Computed values

1. ordered Cd0.75Zn0.25Te0.25S0.75 (Pmm2, no. 25): rSCAN electron effective mass m* 0.13 m₀